crystal & system & theory & remark & log10 of the relative uptake rate on Co(0001) versus SiO$_{2}$ at 150 °C & log10 of the relative uptake rate on Co(0001) versus SiO$_{2}$ at 250 °C \\
\hline
bare cobalt(0001) versus amorphous SiO$_{2}$, OH coverage 4.1 nm⁻² & initial uptake of HfCl4 after the inhibitor bis(dimethylamino)dimethylsilane (100 Pa; a layer with a one-molecule gap in each cell wherever it stays, which leaves Co(0001) with none), precursor gas at 10 Pa & transition-state theory on optB88-vdW//r2SCAN+rVV10 (no better than guessing on published processes) & r2SCAN+rVV10 missed its lab check on sticking probabilities; first steps on ideal surfaces, not a film's selectivity; one patch of a glass that a learned potential made; the slab has a lower form; this approach missed its lab check on selectivity; uptake on Co(0001) may be too high; uptake on SiO2 may be too high & 0.1 & 0.5 \\